DFT results

Within WC, Sc2Te2S (space group C2/c) (remark: doubtful: it includes the strain energy of another functional's geometry) is found to have a mixing energy relative to Sc2S3 and Sc2Te3 in the C2/c structure of 53.22 meV/atom.